- tetragonal Y2Ir5SnSi2 (space group P4/mbm): r²SCAN CIE 1976 lightness 76, CIELAB red-green coordinate a* 4, CIELAB b* 10, chroma (C*_ab) 11
- monoclinic Sr5LaTe6 (space group C2/m): r2SCAN+rVV10 net magnetic moment μ 0.00 μ_B/atom
- triclinic C28H18N6 (space group P-1): r2SCAN+rVV10 effective hole mass parallel to a 1.6 m_0, m_h* at 5° from [111] 2.6 m_0, m_h* at 11° from [01−1] 37 m_0
- tetragonal NbO(AsO4) (space group P4/n): r²SCAN energy offset between the first and second valence bands 0.00 eV
- monoclinic Ba3Ga4Si2 (space group C2/m): r²SCAN (remark: metallic, and in good metals electrons carry most of the heat) electron thermal conductivity k_e at 300 K (WF law) 5.5 W m⁻¹ K⁻¹, K/G 1.23, longitudinal speed of sound 4.52 km s⁻¹, speed of sound (transverse waves) 2.82 km s⁻¹, Debye sound velocity v_D 3.11 km s⁻¹, T_Debye 307 K, minimum lattice thermal conductivity 0.62 W m⁻¹ K⁻¹
- orthorhombic W5Mo (space group Cmmm): r²SCAN reflectance (λ = 450 nm) 52 %, reflectance (λ = 550 nm) 56 %, reflectance (λ = 633 nm) 55 %, reflectance (λ = 650 nm) 55 %
- rhombohedral Na3SmBr6 (space group R-3): r2SCAN+rVV10 density-of-states mass of conduction electrons 8.5 m_0, effective conduction band density of states (300 K) 6.3e+20 cm^-3, energy separation to the next conduction band 0.00 eV, effective hole mass 4.0 m_0, hole DOS effective mass 9.0 m_0, effective DOS N_v (T = 300 K) 6.7e+20 cm^-3
- monoclinic DyWO4Cl (space group C2/m): r²SCAN first-neighbor distance r(W–O) 1.76 angstrom, first-neighbor distance r(Dy–O) 2.28 angstrom, first-neighbor distance r(Dy–Cl) 2.71 angstrom
- Re2NS2Cl11 (space group C2/c): r2SCAN+rVV10 mean local plus induced spin moment per Re atom 2 μ_B
- WNiRhPt3 (space group Cmcm): r²SCAN W 5d PDOS at E_F (states/eV/W atom) 0.65, Ni 3d PDOS at E_F (states/eV/Ni atom) 1.15, Rh 4d PDOS at E_F (states/eV/Rh atom) 0.70, Pt 5d PDOS at E_F (states/eV/Pt atom) 0.49
- monoclinic CsLiOs2O8 (space group C2/m): r²SCAN net magnetic moment μ 0.00 μ_B/atom
- monoclinic La2(CN2)3 (space group C2/m): r²SCAN energy offset between the first and second valence bands 0.33 eV
- tetragonal RhPdZnSn (space group I-4m2), 119Sn Mössbauer spectrum: r²SCAN Sn Mössbauer isomer shift with respect to CaSnO3 or SnO2 1.33 mm/s, quadrupole splitting ΔE_Q of Sn 0.53 mm/s, EFG tensor eigenvalue V_zz for Sn -6.44 ×10²¹ V/m², η_Q(Sn) 0.00
- monoclinic Tl2Co3F8 (space group C2/m): r2SCAN+U+rVV10 average electron effective mass 1.30 m_0
- orthorhombic BaCu2O3 (space group Cmmm): r²SCAN elastic shear modulus 45.7 GPa, tensile modulus 119 GPa, Poisson's ratio (μ) 0.30, theoretical density 5.79 g/cm3, hydrostatic bulk modulus 85.0 GPa, universal anisotropy index A^U 2.4
- monoclinic Cs3CeY2Se6 (space group C2/m): r2SCAN+rVV10 shifted to the HSE06 gap refractive index n (λ → ∞) 2.07, electronic dielectric constant 4.28, refractive index at 589 nm 2.13, double refraction at long wavelengths 0.053, birefringence at 589 nm 0.063, V_d 25